Computed values

Crystal  Symmetry  Case  Method  Remark  Result
hafnium titanium silicide (HfTiSi2)  -  (010) film, thickness: approx. 10 Å, indexing: ordered cell, substitution: Zr for outermost Hf  DFT-PBE  -  magnetization M 0.09 Bohr magnetons per atom
In2PSb  R3m  Te substituting for Sb (TeSb), substitution level 1/7  DFT-PBE  doubtful: it includes the strain energy of another functional's geometry  ΔE_sub -0.26 eV
4Hb-tantalum diselenide  P63/mmc  sheet, 1L nanosheet  PBE+D3(BJ)  -  D(E) averaged from about 0.2 eV below to about 0.2 eV above EF 0.611 states/eV per atom
tetragonal γ-lithium aluminum oxide  -  (001) facet, thickness t = 7.9 Å  PET-OMat-S (machine-learned potential)  -  surface formation energy 1.59 J/m^2
tungsten molybdenum oxide (WMoO6)  Pm  -  PBE0@PBE  -  computed lowest direct band-gap energy E_dir 4.568 eV
intermetallic Zr2IrAuSn2  R3m  (11-20) facet, thickness t = 4.5 Å  r2SCAN+D3(BJ)-ATM  -  ionisation energy 4.17 eV
Bi2LuO4Cl  P4/mmm  neutral Bi self-interstitial (Bi_{i}), 32-atom host supercell  DFT-r2SCAN  -  computed largest Eg near the Fermi energy 0.343 eV; computed E_LUMO − E_HOMO 0.022 eV
Cd3SSeTe  P3m1  neutral Cd vacancy (next to 3 S and 1 Te), 36-atom cell, from the pure elements  DFT-PBE  -  formation enthalpy 2.97 eV
indium gallium arsenide (In7GaAs8)  Pmm2  N substituting for As (NAs) (site 5 of 6), substitution level 1/16  DFT-r2SCAN  -  ΔE_sub 1.93 eV
zirconium platinum germanide (ZrPtGe2)  Pmn21  (100) facet, thickness t = 4.1 Å  MS2  doubtful: it includes the strain energy of another functional's geometry  surface formation energy 1.36 J/m^2
Mg5ZnO6  C2/m  N substituting for O (next to 5 Mg and 1 Zn), 1 in 12  HSE03  -  computed largest Eg near the Fermi energy 2.924 eV; computed E_LUMO − E_HOMO 0.000 eV; net spin magnetization integrated over the cell 1 Bohr magnetons; maximum local spin moment 0.498 Bohr magnetons
CaMg2Bi2  P-3m1  (11-20) surface, 4.7 Å film  HSE06@PBE  -  computed lowest direct band-gap energy E_dir 1.690 eV